Crystal; Space group; Method; Optical absorption per unit volume of a small spherical particle in water between 400 and 700 nm [μm²/μm³]; Optical absorption per unit volume of a small spherical particle in water between 700 and 1350 nm [μm²/μm³]
monoclinic Sc₄Y₃S₈; C2/m; r2SCAN; 23; 26
PdAlO2; R-3m; r2SCAN; 31; 12
tetragonal Pt₂MnTi; P4/mmm; r2SCAN; 10; 3.0
orthorhombic AuNa₃Ge₄; Pmmn; r2SCAN; 12; 4.4
orthorhombic Na₃B₂₀; Cmmm; r2SCAN; 2.0; 17
cubic RuWTa₂; Fm-3m; r2SCAN; 8.1; 2.5
Rh2Cu2Zn3; R-3m; r2SCAN; 21; 5.7
orthorhombic BiCu₅Pd₆; Cmmm; r2SCAN; 19; 4.8
orthorhombic Ga₁₁La₃; Immm; r2SCAN; 11; 3.5
NbV3Mo2; P4/mmm; r2SCAN; 10; 4.0
hexagonal GaNb₄C₂Sb; P-6m2; r2SCAN; 12; 4.9
ErAl3; R-3m; r2SCAN; 10; 4.0
TiTeSe; C2/m; r2SCAN+rVV10; 15; 5.9
MgCu2Zn4; I4/mmm; r2SCAN; 11; 2.7
hexagonal AlPdZr; P6₃/mmc; r2SCAN; 15; 4.3
monoclinic Pd₂Ba₆HBr₃; C2/m; r2SCAN+rVV10; 22; 18